Calculated properties

MgAg$_6$Al (P4/mmm, #123); r²SCAN+D3(BJ); volume 16.6 Å³ per atom
RbBrF$_2$ (P6$_3$/mmc, #194); HSE06 (remark: without LO-TO splitting); highest zone-center phonon frequency 513 cm⁻¹